Compound & Symmetry & Functional & Result \\
\hline
FeRh5Zn2B2 & P4/mbm & DFT-r2SCAN & electric field gradient Vzz at B 0.43 ×10²¹ V/m²; B quadrupolar asymmetry parameter ηQ 0.70; modulus of the boron nuclear quadrupole coupling e²Qq/h 0.425 MHz; highest-frequency B NQR line 0.229 MHz \\
ordered LaSb0.5As0.25P0.25 & P2/m & r2SCAN+rVV10 & Fermi-level DOS projected onto La 5d orbitals (per eV per La atom) 0.050; Fermi-level DOS projected onto La 4f orbitals (per eV per La atom) 0.014; Fermi-level DOS projected onto Sb 5s orbitals (per eV per Sb atom) 0.00; Fermi-level DOS projected onto Sb 5p orbitals (per eV per Sb atom) 0.073; Fermi-level DOS projected onto As 4s orbitals (per eV per As atom) 0.00; Fermi-level DOS projected onto As 4p orbitals (per eV per As atom) 0.036 \\